Calculated properties

bilayer of GaSe-type Ga2SSe (Se-Ga-Ga-S from the bottom) on GaSe in AbbA CaaC stacking, stacking notation starts at the bottom, capitals mark anions, common in-plane lattice imposed on the layers by HSE06 on r2SCAN+rVV10 geometries (remark: not checked against measurements) → theoretical band gap E$_{g}$ 2.57 eV
monoclinic (P21/c) ZrO2 with Na on 6.25% of the cation sites and compensating vacancies on 4.69% of the O sites, stress-free, one quasi-random Zr30Na2O61 cell by HSE06 hybrid DFT (remark: not checked against measurements) → theoretical band gap E$_{g}$ (counting any defect levels) 5.18 eV
single-layer GaSe capped with an antiparallel CdCl$_{2}$ monolayer in the AbbA CbA arrangement, stacking notation starts at the bottom, capitals mark anions, common in-plane lattice imposed on the layers by HSE06 on r2SCAN+rVV10 geometries (remark: not checked against measurements) → theoretical band gap E$_{g}$ 2.64 eV
two-dimensional TaOCl$_{2}$ monolayer with the NbOI$_{2}$-type lattice, relaxed from a polar initial structure by DFT (PBEsol) (remark: not checked against measurements; it has no polar well) → theoretical band gap E$_{g}$ 0.78 eV
polar o-ZrO$_{2}$ with 6.25% of the cations replaced by Mg and 3.12% of the O sites left vacant as compensation, in-plane lattice fixed to the polar phase's (001) plane at +2% biaxial strain, most stable orientation of this phase, one Zr$_{30}$Mg$_{2}$O$_{62}$ special quasirandom structure by HSE06 on r2SCAN+rVV10 geometries (remark: not checked against measurements) → theoretical band gap E$_{g}$ (counting any defect levels) 5.24 eV
wurtzite ZnO with Li on 25% of the cation sites and Al on 25% of the cation sites, stress-free, one quasi-random Zn24Li12Al12O48 cell, uniform polarization reversal through the layered hexagonal structure by HSE06 on r2SCAN+rVV10 geometries → theoretical band gap E$_{g}$ (at the transition state) 2.60 eV
polar o-Hf$_{0.5}$Zr$_{0.5}$O$_{2}$ co-doped on the cation sublattice with Mg (3.12%) and Ta (6.25%), stress-free, one Zr$_{15}$Hf$_{14}$Ta$_{2}$MgO$_{64}$ SQS, homogeneous ferroelectric reversal, oxygen shifting across the cation planes via the Pbcm phase by HSE06 on r2SCAN+rVV10 geometries → theoretical band gap E$_{g}$ (at the transition state) 5.21 eV
polar orthorhombic (Pca21) Hf0.5Zr0.5O2 with Ge on 6.25% of the cation sites and Ti on 6.25% of the cation sites, stress-free, one quasi-random Hf14Zr14Ge2Ti2O64 cell, uniform polarization reversal through the tetragonal structure by HSE06 on r2SCAN+rVV10 geometries → theoretical band gap E$_{g}$ (at the transition state) 4.76 eV
1L Al$_{2}$Se$_{2}$Te (α-In$_{2}$Se$_{3}$ prototype, bottom→top Se-Al-Se-Al-Te), relaxed from a polar start, tetrahedral metal below and octahedral metal above by HSE06 on r2SCAN+rVV10 geometries (remark: not checked against measurements) → theoretical band gap E$_{g}$ 0.92 eV
halite-structured Al$_{0.67}$Sc$_{0.33}$N with a cation-site Ti occupancy of 8.33% and an anion-site C occupancy of 8.33%, zero stress, one Al$_{28}$Sc$_{16}$Ti$_{4}$C$_{4}$N$_{44}$ special quasirandom structure (SQS) by HSE06 on r2SCAN+rVV10 geometries (remark: this method missed its lab check) → theoretical band gap E$_{g}$ (counting any defect levels) 1.35 eV
polar orthorhombic (Pca21) ZrO2 with Sr on 6.25% of the cation sites and Ta on 12.5% of the cation sites, stress-free, one quasi-random Zr26Ta4Sr2O64 cell by HSE06 hybrid DFT (remark: not checked against measurements) → theoretical band gap E$_{g}$ (counting any defect levels) 5.23 eV
polar orthorhombic (Pca21) HfO2 with Y on 12.5% of the cation sites and compensating vacancies on 3.12% of the O sites, (111) film at 0% biaxial strain, one quasi-random Hf28Y4O62 cell, uniform polarization reversal through the tetragonal structure by HSE06 on r2SCAN+rVV10 geometries (remark: the tetragonal structure is distorted) → theoretical band gap E$_{g}$ (at the transition state) 5.75 eV
wurtzite Al$_{0.75}$Sc$_{0.25}$N with 8.33% Ca and 8.33% Ti on the cation sublattice, zero stress, one Al$_{28}$Sc$_{12}$Ti$_{4}$Ca$_{4}$N$_{48}$ special quasirandom structure (SQS) by r2SCAN meta-GGA (remark: the same calculation in HSE06 missed its lab check) → theoretical band gap E$_{g}$ (counting any defect levels) 1.93 eV
antipolar orthorhombic (Pbca) HfO2 with Ag on 6.25% of the cation sites and compensating vacancies on 4.69% of the O sites, stress-free, one quasi-random Hf30Ag2O61 cell by HSE06 on r2SCAN+rVV10 geometries (remark: not checked against measurements) → theoretical band gap E$_{g}$ (counting any defect levels) 4.02 eV
a (001) superlattice of perovskite BaTiO3 and BaSnO3, 1 and 1 cation planes in turn, stress-free, space group Amm2 by DD-PBE0 on r2SCAN+rVV10 geometries (remark: not checked against measurements) → theoretical band gap E$_{g}$ 4.12 eV
wurtzite AlN with 8.33% Mg and 8.33% Hf on the cation sublattice, (0001) film, +1% biaxial strain, Al$_{40}$Mg$_{4}$Hf$_{4}$N$_{48}$ SQS cell, homogeneous polarization switching via the h-BN-like structure by HSE06 on r2SCAN+rVV10 geometries → theoretical band gap E$_{g}$ (at the transition state) 3.08 eV
t-HfO$_{2}$ (P42/nmc) with 3.12% N on the anion sites and 1.56% compensating O vacancies (per O site), in-plane lattice fixed to that of the (001)-oriented polar phase under -2% biaxial strain, own lowest-energy orientation, Hf$_{32}$O$_{61}$N$_{2}$ supercell by HSE06 on r2SCAN+rVV10 geometries (remark: not checked against measurements; the tetragonal cell is distorted, and is tetragonal only on average) → theoretical band gap E$_{g}$ (counting any defect levels) 5.17 eV
Hf$_{0.5}$Zr$_{0.5}$O$_{2}$:Ce (Pca2₁, Ce on 12.5% of cation sites), in-plane lattice fixed to the polar phase's (001) plane at 0% biaxial strain, most stable orientation of this phase, one Hf$_{14}$Zr$_{14}$Ce$_{4}$O$_{64}$ special quasirandom structure by r2SCAN meta-GGA (remark: not checked against measurements) → theoretical band gap E$_{g}$ (counting any defect levels) 2.26 eV
ferroelectric orthorhombic (Pca2_1) HfO$_{2}$ with 3.12% uncompensated oxygen vacancies (per O site), (111) film at 0% biaxial strain, Hf32O62 cell, lowest unconstrained path found for polarization reversal in 32 formula units by HSE06 on r2SCAN+rVV10 geometries → theoretical band gap E$_{g}$ (at the transition state) 2.19 eV
Ruddlesden-Popper Sr$_{5}$Ti$_{4}$O$_{13}$ supercell (2 f.u.) in which Sn replaces 1 of the Ti atoms, stress-free P1 structure by DFT (PBEsol) (remark: not checked against measurements) → theoretical band gap E$_{g}$ 1.86 eV
wurtzite AlN with 4.17% Ca and 4.17% Sn on the cation sublattice, cell relaxed to zero stress, single Al$_{44}$Ca$_{2}$Sn$_{2}$N$_{48}$ SQS, all units switched together via the layered hexagonal phase by HSE06 on r2SCAN+rVV10 geometries → theoretical band gap E$_{g}$ (at the transition state) 3.79 eV
antipolar orthorhombic (Pbca) HfO$_{2}$ doped with 6.25 cat.% La, charge-compensated by oxygen vacancies on 1.56% of the O sites, in-plane lattice fixed to the polar phase's (111) plane at +2% biaxial strain, most stable orientation of this phase, one Hf$_{30}$La$_{2}$O$_{63}$ special quasirandom structure by HSE06 on r2SCAN+rVV10 geometries (remark: not checked against measurements) → theoretical band gap E$_{g}$ (counting any defect levels) 5.81 eV
R3c LiTaO$_{3}$ with a 180° domain wall on (11$\bar{2}$0), Y-type domain wall, biaxial strain of +3% (⊥ c) by r2SCAN+rVV10 (remark: not checked against measurements) → theoretical band gap E$_{g}$ (of a single domain, on the supercell's k-mesh) 4.28 eV, theoretical band gap E$_{g}$ (with the walls, on the supercell's k-mesh) 3.98 eV, VBM energy measured from the VBM of a single domain 0.04 eV, ΔE$_{c}$ relative to a single domain -0.26 eV
tetragonal (P42/nmc) Hf0.5Zr0.5O2 with Sr on 3.12% of the cation sites, compensating vacancies on 1.56% of the O sites and uncompensated vacancies on 1.56% of the O sites, stress-free, one quasi-random Zr16Hf15SrO62 cell by HSE06 on r2SCAN+rVV10 geometries (remark: not checked against measurements; the tetragonal cell is distorted, and is tetragonal only on average) → theoretical band gap E$_{g}$ (counting any defect levels) 2.21 eV